DFT results

[r2SCAN meta-GGA] ZrMn₂O₆ (space group P4₂/mnm) (remark: not an altermagnet): spin polarisation of a current along its best direction = 0.00 %, largest altermagnetic splitting = 0.00 eV, mean altermagnetic splitting = 0.000 eV
[r2SCAN+U] VFe₂O₅ (space group C2/c): spin polarisation of a current along its best direction = 0.00 %, largest altermagnetic splitting = 0.00 eV, mean altermagnetic splitting = 0.000 eV, lead of the best altermagnetic order over the best other = -11.9 meV per magnetic atom
[r2SCAN+U] TiFeSiO₅ (space group Cc) (remark: not an altermagnet): spin polarisation of a current along its best direction = 0.00 %, largest altermagnetic splitting = 0.00 eV, mean altermagnetic splitting = 0.000 eV
[r2SCAN+U] BeZnCu₃O₅ (space group Pmna) (remark: not an altermagnet): spin polarisation of a current along its best direction = 0.00 %, largest altermagnetic splitting = 0.00 eV, mean altermagnetic splitting = 0.000 eV